Simulation summary

Mo₂AsP (P6̄m2, No. 187), neutral point defect Mo_As, relative to the pure elements, supercell of 36 atoms / HSE06 (remark: doubtful: it includes the strain energy of another functional's geometry) / E_form 3.93 eV
LaPt5Sb (P-1), neutral Pt vacancy (11-fold site), 42-atom cell, from the pure elements / optPBE-vdW (remark: doubtful: it includes the strain energy of another functional's geometry) / E_form 1.21 eV
Ca₄AuZn (P4/mmm, No. 123), neutral point defect Arᵢ, relative to the pure elements, supercell of 24 atoms / TM (remark: doubtful: it includes the strain energy of another functional's geometry) / E_form 2.41 eV
TiNbMo₆ (P4/mmm, No. 123), neutral point defect Ti_Nb, relative to the pure elements, supercell of 32 atoms / PBEsol / E_form -0.15 eV
Sn₄Sb₂TeSe (Fmm2, No. 42), neutral point defect Te_Sn (next to 2 Sb, 2 Se and 2 Te), relative to the pure elements, supercell of 32 atoms / PET-OMAD-S (machine-learned potential) / E_form 0.64 eV
TaW₆Mo (Cmmm, No. 65), neutral point defect V_W (site 2 of 3), relative to the pure elements, supercell of 32 atoms / HSE06 (remark: doubtful: it includes the strain energy of another functional's geometry) / E_form 4.21 eV
SrScPt2In (I-4m2), neutral Sc vacancy, 25-atom cell, from the pure elements / PBEsol / E_form 2.18 eV
Pd₃AgCu₂ (P4/mmm, No. 123), neutral point defect V_Pd (8-fold site), relative to the pure elements, supercell of 24 atoms / r2SCAN / E_form 1.30 eV
In3GaP2Sb2 (Pm), neutral In vacancy (site 1 of 3), 32-atom cell, from the pure elements / PBEsol / E_form 1.25 eV
Zr₃Ni₄Sb₂As₂ (Fmm2, No. 42), neutral point defect Liᵢ, relative to the pure elements, supercell of 33 atoms / r2SCAN / E_form -1.11 eV
CuAuSn (F4̄3m, No. 216), neutral point defect Au_Cu, relative to the pure elements, supercell of 24 atoms / PBEsol / E_form 0.04 eV
Ag5Pb2O6 (P-31m), neutral C interstitial, 26-atom cell, from the pure elements / LDA (remark: doubtful: it includes the strain energy of another functional's geometry) / E_form 0.64 eV